Simulation summary

Formula  Symmetry  Theory  Result
Mo2Ni  I4/mmm  DFT (r2SCAN)  average volume of molybdenum atoms by Bader partitioning 14.8 Å^3; average volume of nickel atoms by Bader partitioning 12.1 Å^3
Ba2MnSe3  Cmcm  r²SCAN+rVV10  average volume of barium atoms by Bader partitioning 28.4 Å^3; average volume of manganese atoms by Bader partitioning 15.4 Å^3; average volume of selenium atoms by Bader partitioning 40.3 Å^3